Calculated properties

When a substrate-free ZrO2 film 5 cation layers thick, cut parallel to the (-111) plane of the monoclinic P21/c crystal (4 H2O adsorbed on each surface per 44 Å² cell) is calculated with r2SCAN+rVV10 (remark: not checked against measurements), the surface excess stress parallel to the cell edge of length 6.76 Å (positive values indicate tension) is 1.17 N/m, the tension-positive surface stress at right angles to the cell's 6.76 Å side is 1.45 N/m and the unsigned shear surface stress along the cell's 6.76 Å side is 0.22 N/m.